DFT-PBEsol run on Au3VSe4 (P-43m), +1.5% biaxial strain in the (110) plane, other dimensions held finished: elastic strain energy = 2.944 meV per atom, mean in-plane stress (negative in compression) = 1.171 GPa
DFT-PBEsol run on 2H-YCuO2 (P63/mmc), (0001) plane strained biaxially by +1%, remaining dimensions unchanged finished: elastic strain energy = 2.377 meV per atom, mean in-plane stress (negative in compression) = 2.478 GPa